r²SCAN+rVV10 run on TlYO2Br2 [P21/m, #11] finished: net moment = 0.00 μB per atom
r2SCAN run on intermetallic YScNi [P-62m, #189] finished: net moment = 0.00 μB per atom
r²SCAN+U run on sodium nickel manganese oxide NaNi2MnO6 [C2, #5] finished: net moment = 0.00 μB per atom
r²SCAN+rVV10 run on Ca3Cu2P2S [P63/mmc, #194] finished: net moment = 0.00 μB per atom
PBE run on CuAl2-type TiN2 finished: net moment = 0.00 μB per atom
r²SCAN+U run on BaSrFe2O6 [R-3m] finished: net moment = 0.50 μB per atom
r²SCAN+U run on potassium iron chromium oxide K4FeCrO8 [Pmn21, #31] (remark: the magnetic order is undecided) finished: net moment = 0.14 μB per atom
r2SCAN run on Y2O2(SO4) [I-42m, #121] finished: net moment = 0.00 μB per atom
r2SCAN run on Ag3Al3(PO4)4 [P-1, #2] finished: net moment = 0.00 μB per atom
r2SCAN run on NaLaBe4N4 [I422] finished: net moment = 0.00 μB per atom
r²SCAN+rVV10 run on strontium tin selenide Sr3SnSe4 [R-3m, #166] finished: net moment = 0.00 μB per atom
r2SCAN run on intermetallic CoNiGa2 [Fm-3m, #225] finished: net moment = 0.34 μB per atom
r2SCAN run on scandium iridium silicide ScIr2Si2 [I4/mmm, #139] finished: net moment = 0.00 μB per atom
r2SCAN run on ordered Cs0.5Li1.5Pt3 [P-62m, #189] finished: net moment = 0.00 μB per atom
r2SCAN run on Cu3NbTe2S2 [Cmm2, #35] finished: net moment = 0.00 μB per atom
r2SCAN run on praseodymium cobalt arsenide PrCoAs2 [P21/m, #11] (remark: 4f moments left out) finished: net moment = 0.00 μB per atom
PBE run on intermetallic LiIr3 [Imm2, #44] finished: net moment = 0.00 μB per atom
r2SCAN run on rhenium gallium silicide Re4Ga5Si3 [P4mm, #99] finished: net moment = 0.00 μB per atom
r2SCAN run on radium iron niobium oxide Ra2FeNbO6 [Fm-3m, #225] finished: net moment = 0.00 μB per atom
r2SCAN run on Sr3Ge2O7 [I4/mmm, #139] finished: net moment = 0.00 μB per atom
r²SCAN+rVV10 run on SrMgP2O7 [C2/c] finished: net moment = 0.00 μB per atom
r2SCAN run on sodium chromium oxide Na6Cr2O9 [Fm-3m, #225] finished: net moment = 0.00 μB per atom
PBEsol run on rhodium zinc antimonide RhZnSb [Pnma, #62] finished: net moment = 0.00 μB per atom
r2SCAN run on TmPdAl [Pnma] (remark: 4f moments left out) finished: net moment = 0.00 μB per atom
r²SCAN+rVV10 run on Ta2SeS2 [R3m, #160] finished: net moment = 0.00 μB per atom
r2SCAN run on holmium rhodium silicide HoRhSi3 [I4mm, #107] (remark: 4f moments left out) finished: net moment = 0.00 μB per atom
PBE run on intermetallic KLaCu4 [P6/mmm, #191] finished: net moment = 0.00 μB per atom
r2SCAN run on potassium bismuth fluoride K2BiF5 [Cmcm, #63] finished: net moment = 0.00 μB per atom
PBE run on intermetallic ScIrBi [F-43m, #216] finished: net moment = 0.00 μB per atom
r2SCAN run on ZrAs2O7 [P21, #4] finished: net moment = 0.00 μB per atom
r2SCAN run on zirconium palladium phosphide ZrPd2P2 [P-3m1, #164] finished: net moment = 0.00 μB per atom
r2SCAN run on magnesium rhodium germanide MgRh6Ge4 [P-6m2, #187] finished: net moment = 0.00 μB per atom